formula & space group & system & functional & E$_{form}$ [eV] \\
\hline
Sn$_4$S$_5$Se$_2$Te & No. 8 & neutral S vacancy (site 4 of 4), 24-atom simulation cell, with respect to the elemental phases & PET-OMat-S (machine-learned potential) & 1.10 \\
Pt$_5$Ru$_3$ & No. 12 & neutral Ru antisite on the Pt site (next to 7 Pt and 5 Ru), Ru-rich environment, 24 atoms per supercell & PET-MAD-S 1.6 (machine-learned potential) & -0.04 \\
ZrRuP (zirconium ruthenium phosphide) & No. 157 & neutral P vacancy (next to 6 Ru and 3 Zr), 27-atom simulation cell, with respect to the elemental phases & GGA-PBEsol & 2.68 \\
Ga$_7$InSe$_7$S & No. 156 & neutral Se vacancy (site 1 of 7), 48-atom simulation cell, with respect to the elemental phases & PET-MAD-S 1.6+D3(BJ) (machine-learned potential) & 3.39 \\